Calculated properties

According to DFT (PBEsol), HfO2Se2Zr in Pmm2 (under 2 GPa pressure) (remark: without LO-TO splitting) has a highest Γ-point phonon frequency of 500 cm^-1. At the optB86b-vdW level, AlAu3 in Immm shows a ΔE_f of -0.25 eV/atom.